When a NbS$_{2}$Cl$_{2}$(0 1 1) slab [C2/m, no. 12] is calculated with r2SCAN+D4, the surface energy is 0.24 J/m2.

We ran derived from HSE06, and from the study of self-trapping (r2SCAN, with the carrier's self-interaction removed) on Rb$_{2}$CeO$_{3}$ [C2/m, no. 12] and found that its calculated band gap less the depth of the self-trapped hole's level is 2.19 eV.

When AgAl$_{5}$Se$_{4}$S$_{4}$ [F$\bar{4}$3m, no. 216] is calculated with HSE06, the energy of formation is -0.91 eV/atom.

When GdTiTaO6 [P212121] is calculated with r2SCAN, the shear modulus is 96 GPa and the Young's modulus is 247 GPa.

We ran r2SCAN on WMn$_{4}$Ni$_{8}$Cd$_{8}$ [P4/m, no. 83] (remark: the magnetic order is undecided) and found that its net moment is 0.76 μB/atom.

We ran r2SCAN+U on Y4NiV3O16 [C222] and found that its net moment is 0.00 μB/atom.

When Ti$_{6}$Al$_{4}$Bi [P4/nmm, no. 129] is calculated with r2SCAN, the volume is 17.2 Å³/atom.

When Al5Rh3O12 [R3] is calculated with r2SCAN, the energy of formation is -2.37 eV/atom.

When a Ru$_{3}$Nb$_{4}$O$_{14}$(1 0 0) slab [P4$_{2}$/mnm, no. 136] is calculated with r2SCAN, the surface energy is 1.28 J/m2.

In the lab, InN (wurtzite, P63mc) shows a formation enthalpy of -21 kJ/mol (298 K). When InN [P6$_{3}$mc, no. 186] is calculated with r2SCAN, the energy of formation is -0.09 eV/atom.

When Pt$_{3}$SnBi$_{2}$ [P6$_{3}$/mmc, no. 194] is calculated with r2SCAN+rVV10, the density is 14.23 g/cm³, the energy above competing phases is 27 meV/atom, the cohesive energy is 4.85 eV/atom and the states at Fermi level is 0.41 per eV per atom.

We ran r2SCAN+rVV10 on TlSbSi$_{2}$Se$_{6}$ [P$\bar{1}$, no. 2] and found that its density is 4.72 g/cm³ and its cohesive energy is 3.53 eV/atom.

When a dilute Cu solute in Ti2Nb2Al4Si2C9 [P-3m1] is calculated with r2SCAN, the heat of solution of Cu is 1.56 eV, the heat of solution of Cu at saturation is 1.79 eV, the change of volume by one atom of Cu is 2.5 Å³ and the excess of the heat at saturation over that from the element is 0.23 eV.

When Zr3SbO8 [P1] is calculated with r2SCAN, the density is 5.94 g/cm³, the energy above competing phases is 31 meV/atom and the cohesive energy is 6.68 eV/atom.

We ran r2SCAN on the (10-11) surface of HfTiCu [P63/mmc] and found that its surface energy is 1.90 J/m2.

When the (112) surface of Ag15CuTa15NbO48 [P1] is calculated with r2SCAN, the surface energy is 1.19 J/m2.